Simulation summary

HfO2 (orthorhombic, Pca21, polar) with 3.12% of the anions replaced by Se, σ = 0, Hf32O62Se2 supercell | DFT (PBEsol) (remark: not checked against measurements) | VRH bulk modulus: 207 GPa | isotropic aggregate shear modulus, (G_V + G_R)/2: 94 GPa
La-V co-doped m-ZrO2 (P21/c), 9.38 cat% La and 9.38 cat% V, zero stress, one Zr26La3V3O64 special quasirandom structure (SQS) | r²SCAN+rVV10 (remark: not checked against measurements) | VRH bulk modulus: 145 GPa | isotropic aggregate shear modulus, (G_V + G_R)/2: 63 GPa
polar orthorhombic (Pca2_1) Hf0.5Zr0.5O2, Sr on 3.12% of cation sites, compensating O vacancies on 1.56% of O sites, uncompensated O vacancies on 3.12% of O sites, zero stress, one Zr16Hf15SrO61 special quasirandom structure (SQS) | HSE06 hybrid DFT (remark: not checked against measurements) | VRH bulk modulus: 199 GPa | isotropic aggregate shear modulus, (G_V + G_R)/2: 101 GPa